| compound | space group | functional | average volume per atom [Å3/atom] |
|---|---|---|---|
| C$_{12}$H$_6$Br$_2$Cu$_2$FeN$_8$ | C2/c, monoclinic | r2SCAN+rVV10 | 13 |
| MoMn2Pd9 | P4/mmm | r2SCAN meta-GGA | 15 |
| Sc$_3$Hf$_2$NbN$_6$ | C2/m, monoclinic | r2SCAN meta-GGA | 11 |
| Ba$_{12}$Sb$_5$P$_2$ | C2/m, monoclinic | r2SCAN+rVV10 | 48 |
| MgZn$_6$Ga$_2$ | Immm, orthorhombic | r2SCAN meta-GGA | 16 |
| Cs2Sr(TeO3)2 | R-3m | r2SCAN meta-GGA | 22 |
| Ti$_2$Pd$_5$Pt$_5$ | C2/m, monoclinic | r2SCAN meta-GGA | 15 |
| K$_4$Cu$_3$Br$_{10}$ | I4/mmm, tetragonal | r2SCAN+U+rVV10 | 27 |